Calculated properties

Al1 B1 Li2 Te4 (I$\bar{4}$); an optimally tuned hybrid (PBE-based, with a spin-orbit correction); calculated E$_g$^dir − E$_g$ (optimally tuned hybrid): 0.12 eV
F2 N3 Ru1 (P$\bar{1}$); an optimally tuned hybrid (PBE-based, with a spin-orbit correction); calculated E$_g$^dir − E$_g$ (optimally tuned hybrid): 0.00 eV
Hf1 O4 Pt1 (Cmmm); an optimally tuned hybrid (PBE-based, with a spin-orbit correction); calculated E$_g$^dir − E$_g$ (optimally tuned hybrid): 0.03 eV
Ag2 Nb1 O6 Ta1 (R3); an optimally tuned hybrid (PBE-based, with a spin-orbit correction); calculated E$_g$^dir − E$_g$ (optimally tuned hybrid): 0.05 eV